Computed values

compound  space group  system  functional  remark  bulk modulus [GPa]  measured
Cu5Co3PtNi  P4mm  -  EAM (force field)  -  152  -
HfZrNiCo  F-43m  -  PBEsol  -  166  -
Ga8N4As3Sb  P3m1  -  PET-OMAD-S (machine-learned potential)  -  85  -
Au2AgCu2Ga2  C2/m  -  PET-OMAD-S (machine-learned potential)  -  118  -
ZnHfN2  P3m1  -  HSE06  -  199  -
NpN  P63mc  -  LDA  -  149  -
Ni2Al  I4/mmm  -  r2SCAN  -  190  -
Ni3Au2Ga2  R-3m  -  PBEsol  -  163  -
Ba4P2S  Fd-3m  -  PET-OMAD-S (machine-learned potential)  -  29  -
Pt2Pb3  P-3m1  on the lattice of Pt2In3  r2SCAN  -  199  -
SrAgO2  P4/mmm  -  SevenNet-l3i5 (machine-learned potential)  -  84  -
simple cubic Si  -  -  LDA  -  102  Si (Fd-3m): bulk modulus 99 GPa (experimental reference value)
CsYO2  P63/mmc  at 10 GPa  PBEsol  -  132  -
MgSc2SiO6  R-3  -  r2SCAN  -  158  -
gamma-MoC  -  -  r2SCAN  -  363  -
NiS2  P-3m1  -  vdW-DF-cx  -  76  NiS2 (vaesite, Pa-3): bulk modulus 109 GPa (linear P-V fit to 4 GPa, static compression)
Cs4HClBr2  P2/m  -  PET-OMAD-S (machine-learned potential)  -  12  -
HfNi4Li  F-43m  -  HSE06  -  161  -
Y5NiTe4  I4/m  -  MACE-MPA-0 (machine-learned potential)  -  55  -
La4AlSiNO8  P21/c  -  MACE-MPA-0 (machine-learned potential)  -  117  -
MnNiGa2  P4/mmm  -  MACE-MPA-0 (machine-learned potential)  doubtful: it relaxed to a cell whose proportions differ from the given one's by over 8%  120  -
InCuAl2O4  P-6m2  -  MACE-MPA-0 (machine-learned potential)  -  144  -
NbNi4Al  F-43m  -  r2SCAN  -  215  -
MgYAu2  P63/mmc  -  r2SCAN  -  94  -
La2Mg5Si3  P4mm  -  PET-MAD-S 1.6 (machine-learned potential)  -  60  -
Ti3WAlCo  Amm2  -  PET-OMat-S (machine-learned potential)  -  139  -
InSc3STe5  Cm  -  r2SCAN+rVV10  -  28  -
Cs2PdF3I  Amm2  -  PET-MAD-S 1.6 (machine-learned potential)  -  23  -
Mg2CuAlTe4  I-42m  -  PET-OMat-S (machine-learned potential)  -  41  -
TiIrGe  P-62m  -  MACE-MPA-0 (machine-learned potential)  -  208  -
Ba3CaSn2O8  P-3m1  -  rigid-ion Morse (force field)  -  62  -
ZrFeSi  P4/nmm  -  PBEsol  -  160  -